| Compound | System | Theory | Remark | Stable charge across the gap of Ge [e] |
|---|---|---|---|---|
| V_O defect in the interface region of GeO2 on Ge(001) | 0.8 Å into the Ge from interface 2, at a site bonded to 2 Ge | TASK | one site in one model; shallow levels aren't counted | 0.00 |
| Ge dangling bond (backed by two Ge and one O) with added OH near the interface of Al2O3 on Ge(001) | 0.8 Å deep in Ge, interface 1, top Al2O3/Ge(001) interface | DFT-HSE06 | one site in one model; shallow levels aren't counted; a lower structure may be missing; the passivant also bonds to other atoms | 0.00 |